First-principles data

* Si₂H₆ on CH₃O-covered, Si-terminated NbSi₂(101̄2) (CH₃O coverage 7.8 nm⁻²), 1.53 nm² cell: rev-vdW-DF2 (remark: the surface itself rearranges; an adsorbed state may be short-lived; it may split as it lands) longest Si-H bond length within the adsorbate 1.50 Å, Si-Si bond length within the adsorbate 2.35 Å
* Si₃H₈ on CH₃O-covered, Si-terminated TaSi₂(101̄2) (CH₃O coverage 7.9 nm⁻²), 1.53 nm² cell: rev-vdW-DF2 (remark: the surface itself rearranges; the layer rearranges into a lower form than its reference; an adsorbed state may be short-lived; it may split as it lands; the layer has a lower arrangement that the search missed; the search may have missed a lower arrangement of the layer; may include a further rebuilding of the surface) longest Si-H bond length within the adsorbate 1.50 Å, Si-Si bond length within the adsorbate 2.35 Å
* SiH₄ on PtSi(011) (axes b < a < c), Si termination, precovered with 5.1 F per nm², 1.58 nm² cell: rev-vdW-DF2 (remark: it may split as it lands) longest Si-H bond length within the adsorbate 1.54 Å